Formula  Case  Functional  Remark  Co 2p3/2 core-electron binding energy (CEBE) from E_F on a scale anchored to one measured line [eV]
bare (0001)-oriented cobalt surface  surface Co atom (bonded to 9 Co, and to 2 C and Mo of the adsorbate; 0.1 Å above the adsorbate-free surface's top heavy atom) beside reacted Mo(CO)6 (split into C5MoO5 (on Co) and CO (on Co)), surface coverage 1.19 nm⁻²  r²SCAN ΔSCF on r²SCAN+rVV10 geometries  its lab check passed, but had no case like this; its calibration, in a metal, may not carry over; other products may be lower; about the mean of a spin-split line  778.32